Computed values

At the r2SCAN+rVV10//rev-vdW-DF2 level, the surface reaction Mo(CH$_{2}$CHCHCH$_{2}$)$_{2}$(ads) + O(ads) → Mo(CH$_{2}$CHCHCH$_{2}$)(CH$_{2}$CHCCH$_{2}$)(ads) + OH(ads) on Mo(110) (remark: the same calculation in rev-vdW-DF2 missed its lab check; the barrier may be far too high, as the path may not begin at the reactant's lowest pose) shows an activation energy relative to the separately adsorbed reactants of 1.81 eV.
According to r2SCAN+rVV10//rev-vdW-DF2, the reaction Ru(EtCp)(dmpd)* + H* → Ru(EtCp)* + Hdmpd* on Ru(0001) (Hdmpd: 2,4-dimethyl-1,3-pentadiene, dmpd: 2,4-dimethylpentadienyl) (remark: the same calculation in rev-vdW-DF2 missed its lab check; an adsorbed state has a lower form, perhaps behind a barrier; the path may rise further; only an estimate, as no saddle converged) has an activation energy relative to the separately adsorbed reactants of 1.13 eV.
According to optB88-vdW//rev-vdW-DF2, the reaction cyclo[CCCHCHCHCH]* + O* → cyclo[CCCCHCHCH]* + OH* on Ir(111) (remark: the same calculation in rev-vdW-DF2 missed its lab check) has an activation energy relative to the separately adsorbed reactants of 1.70 eV.
According to r2SCAN+rVV10//rev-vdW-DF2, the reaction TiCpCl2* + AlH(CH3)2Cl* → TiHCpCl2* + Al(CH3)2Cl* on Al-terminated Al3Ti(110) (remark: the same calculation in rev-vdW-DF2 missed its lab check; may include the slab's own magnetism; a much lower path may exist) has an activation energy relative to the separately adsorbed reactants of 1.48 eV.
According to r2SCAN+rVV10//rev-vdW-DF2, the reaction Rh(Cp)* + H* → Rh* + CpH* on Rh(211) (remark: the same calculation in rev-vdW-DF2 missed its lab check; only an estimate, as no saddle converged; the slab's lower magnetic state isn't used) has an activation energy relative to the separately adsorbed reactants of 0.94 eV.
According to rev-vdW-DF2, the reaction NH2* + NH* → NH3* + N* on Mo/N-terminated β-Mo2N(001) (remark: this method missed its lab check) has an activation energy relative to the separately adsorbed reactants of 1.03 eV.
According to RPBE//rev-vdW-DF2, the reaction HCl* + O* → OH* + Cl* on Si-terminated TaSi2(10-12) (remark: the surface itself rearranges) has an activation energy relative to the separately adsorbed reactants of 0.41 eV.
At the optB88-vdW//rev-vdW-DF2 level, the reaction Cu(P(CH3)3)(Cp)* + O* → Cu(cyclo[CCHCHCHCH])(P(CH3)3)* + OH* on Cu(111) (remark: the same calculation in rev-vdW-DF2 missed its lab check; a lower minimum lies just before the saddle) shows an activation energy relative to the separately adsorbed reactants of 0.35 eV.
At the rev-vdW-DF2 level, the reaction Ti(N(CH3)2)2Cl* + Al(CH3)3Cl* → Ti(N(CH3)2)2(CH3)Cl* + Al(CH3)2Cl* on Al-terminated γ-TiAl(110) (remark: this method missed its lab check; a lower minimum lies just before the saddle; only an estimate, as no saddle converged) shows an activation energy relative to the separately adsorbed reactants of 1.46 eV.